DFT results

compound, space group, case, functional, result, measured
AsGaAl2N4, Pm, -, DFT (LDA), calculated lowest direct bandgap 1.301 eV, -
tetragonal tantalum arsenide, "I4_1md, No. 109", -, MACE-MPA-0 (machine-learned potential), cell volume per atom 17 Å^3/atom, -
h-MgO, P63/mmc, started as wurtzite, DFT (LDA), mass density 3.127 g/cm^3; mean nearest-neighbour distance 1.995 Å; lattice parameter a 3.456 Å; lattice parameter c 4.139 Å; closest interatomic contact involving magnesium 1.995 Å, MgO (Fm-3m): density = 3.58 g/cm³ (Irtran 5)
orthorhombic HfSnO4, "Cmmm, No. 65", -, hybrid DFT (HSE06), calculated bandgap energy 3.8 eV, -